Simulation summary

Calculations on the neutral V_Ti defect in Ti₂Ge (space group P6₃/mmc) with DFT-r2SCAN yield a net moment change per monovacancy (ΔM_vac) of 0.19 μB.

Calculations on AlInI₃ (space group P2₁/c) with DFT-r2SCAN yield a mean atomic volume of 41.6 A^3/atom.

Calculations on AgY₅Se₈ (space group C2/m) with DFT-r2SCAN yield a theoretical electronic band gap of 1.17 eV.

Calculations on the (111) surface of Sc₂HgS₄ (space group Fd-3m) (slab: large) with the study of adsorption in HSE06+D4 (starting from r²SCAN+rVV10's structures) yield an E_ads of CO (HSE06+D4) of -0.75 eV.

With DFT-r2SCAN, we obtain for interstitial H in ScCoGa5 (space group P4/mmm) an interstitial hydrogen binding energy of -0.70 eV, an effective volume of one added hydrogen atom of 3.3 Å³ and a Δμ_tot of the cell upon incorporation of a single H atom of 0.00 μB.

Calculations on Na₂CuS₂O₈ (space group C2/m) with r²SCAN+U+rVV10 yield a mean atomic volume of 12.6 A^3/atom.

With DFT-r2SCAN, we obtain for LaBaSiO₃N (space group Pnma) a theoretical electronic band gap of 3.15 eV.

With r²SCAN+rVV10, we obtain for Sn₃CsSe₆ (space group P-31m) a crystallographic density D_x of 4.63 g/cc, an E_hull (compound itself excluded from the hull) of 15 meV per atom, a cohesive energy (E_coh) of 3.37 eV atom⁻¹ and a total density of states (TDOS) at E_F of 0.20 per eV per atom.